Simulation summary

- Ca4Y2Mn3Al9 (C2/m), (001) slab: r2SCAN surface energy 1.14 J/m²
- CoS2 (Pnnm), (120) surface: r2SCAN+rVV10 surface energy 0.83 J/m²
- TcAs4 (C2/c), (001) slab: r2SCAN surface energy 0.73 J/m²
- RbBe(BF4)F2 (Pm), (11-1) surface: r2SCAN surface energy 0.23 J/m²
- TcMn6Os (P-6m2), (0001) slab, treated as non-magnetic: PBEsol surface energy 2.96 J/m²
- wadsleyite (Mg2SiO4) (Imma), (013) surface: r2SCAN (remark: may be polar) surface energy 1.82 J/m²
- CsGeI3 (P212121), (110) surface: r2SCAN surface energy 0.11 J/m²
- beta-dicalcium silicate (P21/c), (100) slab: r2SCAN surface energy 0.89 J/m²